{"compound": "LaCu2Ge2", "space_group": "I4/mmm", "method": "r²SCAN", "D(E) averaged from about 0.4 eV below to about 0.4 eV above EF [states/eV per atom]": 0.262}
{"compound": "ordered Ge₀.₅SiSn₀.₅C", "space_group": "Cm", "system": "neutral vacancy on the germanium sublattice, supercell size: 36 atoms", "method": "LAK", "D(E) averaged from about 0.4 eV below to about 0.4 eV above EF [states/eV per atom]": 0.087}
{"compound": "NbHf₃N₄", "space_group": "Pm3̄m", "system": "oxygen-on-nitrogen substitution (next to 6 Hf), sublattice concentration 1/16", "method": "PBE", "D(E) averaged from about 0.4 eV below to about 0.4 eV above EF [states/eV per atom]": 0.370}
{"compound": "Sn₂HfSTe₃Se₂", "system": "2D sheet", "method": "PBEsol", "D(E) averaged from about 0.4 eV below to about 0.4 eV above EF [states/eV per atom]": 0.252, "enthalpy of mixing from the two-dimensional end members HfSn₂SSe₅ and HfSn₂STe₅ of the same structure type [meV atom⁻¹]": 21.76}
{"compound": "HfZrSe2Te2", "space_group": "P3m1", "system": "Ta substituting for Hf, 1 in 4", "method": "PBE+D3(BJ)", "D(E) averaged from about 0.4 eV below to about 0.4 eV above EF [states/eV per atom]": 0.312}
{"compound": "SnNbS₂", "space_group": "P6₃/mmc", "system": "oxygen-on-sulfur substitution, doped with 25% oxygen", "method": "PBEsol", "D(E) averaged from about 0.4 eV below to about 0.4 eV above EF [states/eV per atom]": 0.297}
{"compound": "InBNSb", "space_group": "R3m", "system": "sulfur-on-nitrogen substitution, sublattice concentration 1/7", "method": "r²SCAN", "D(E) averaged from about 0.4 eV below to about 0.4 eV above EF [states/eV per atom]": 0.113}
{"compound": "Ge3Si2C", "space_group": "Imm2", "system": "Bi substituting for Ge (next to 2 C), 16.7% Bi", "method": "LDA", "D(E) averaged from about 0.4 eV below to about 0.4 eV above EF [states/eV per atom]": 0.165}
{"compound": "Sn₂Au", "space_group": "Fm3̄m", "system": "neutral vacancy on the tin sublattice, supercell size: 24 atoms", "method": "PBEsol", "D(E) averaged from about 0.4 eV below to about 0.4 eV above EF [states/eV per atom]": 0.447}
{"compound": "Pb₃Si₂C₃", "system": "2D sheet", "method": "PBE", "D(E) averaged from about 0.4 eV below to about 0.4 eV above EF [states/eV per atom]": 0.211}
{"compound": "NiAsP", "space_group": "Pca2₁", "method": "r²SCAN", "D(E) averaged from about 0.4 eV below to about 0.4 eV above EF [states/eV per atom]": 0.189}
{"compound": "Hf₃CN₂", "space_group": "P3̄m1", "system": "lead-on-hafnium substitution (site 2 of 3), doped with 5.56% lead", "method": "r²SCAN", "D(E) averaged from about 0.4 eV below to about 0.4 eV above EF [states/eV per atom]": 0.237}